Computed values

When Sr3Ca3Ag4 [Amm2] is calculated with r²SCAN, the daylight through a 10 nm film is 49 %, the width of hyperbolic range is 0.00 eV and the mean interband ε2 from 800 to 2500 nm is 38.
When LaPdIrO6 [P-31c] is calculated with r²SCAN, the quadrupole coupling size (O) is 5.78 MHz and the highest NQR line (O) is 1.63 MHz.
When SrMo3O6(PO4)2 [P2_1/m, #11] is calculated with r2SCAN+U, the gap slope with pressure is -28.2 meV/GPa, the theoretical gap slope with log volume is 1.97 eV, the theoretical least direct gap slope with log volume is 2.00 eV, the log moment slope with log volume is 0.22 and the hydrostatic bulk modulus is 69.8 GPa.
We ran r²SCAN on Ag5Au3 [I-4m2, #119] and found that its energy of formation is -0.1 eV/atom.
When Ba2Au3Zn4Sn [P-4m2, #115] is calculated with r²SCAN, the colour CIELAB (L*) is 84, the colour CIELAB (a*) is -1, the colour CIELAB (b*) is 1 and the colour CIELAB (C*) is 1.
When Sc2CoSn6 [Cmmm, #65] is calculated with r²SCAN, the unscreened plasma energy of free electrons is 4.13 eV, the least unscreened plasma energy over polarisations is 3.07 eV, the lowest plasmon is 14.54 eV, the sunlight absorbed by an opaque piece is 41 %, the daylight through a 10 nm film is 18 % and the width of hyperbolic range is 0.00 eV.
We ran r²SCAN on K2MoO3S [C2/m, #12] and found that its elastic constant (C46) is -3.5 GPa.
We ran r2SCAN+rVV10 shifted to the HSE06 gap on Ba5WN5 [C2/m, #12] and found that its theoretical onset above band gap is 0.10 eV, its onset of direct absorption at 10 per μm is 0.66 eV, its direct absorption at 589 nm is 9.7 per μm and its efficiency of an ideal solar cell 0.5 μm thick by direct absorption is 15.2 %.
When HfSeS [P3m1] is calculated with r2SCAN+rVV10, the hole mass (in the ab plane) is 0.29 m_e and the hole mass (along c) is 2.5 m_e.
When Pb2VF8 [C2/m, #12] is calculated with r2SCAN+U shifted to the HSE06 gap, the refractive index at long wavelengths is 1.70, the electronic permittivity is 2.88, the refractive index at 589 nm is 1.72, the birefringence at long wavelengths is 0.070, the birefringence at 589 nm is 0.077 and the Abbe number is 38.
We ran r²SCAN on Zr4InGaC2 [P-6m2, #187] and found that its quadrupole coupling size (Ga) is 72.9 MHz, its highest NQR line (Ga) is 36.4 MHz, its field gradient Vzz (C) is 0.21 ×10²¹ V/m² and its field gradient's asymmetry (C) is 0.00.
When Cs2ThBr6 [P-3m1, #164] is calculated with r2SCAN+rVV10, the nearest neighbours (Th–Br) is 2.83 Å and the nearest neighbours (Cs–Br) is 3.82 Å.